VTe₂ [P6₃mc], +2.25% (0001) biaxial strain, out-of-plane dimension fixed
functional: r2SCAN+rVV10
near-Fermi-level density of states (DOS, window half-width ≈ 0.2 eV): 0.728 states/eV per atom
degree of spin polarisation around E_F: 73.75 %
largest local magnetic moment (spin contribution): 1.651 μB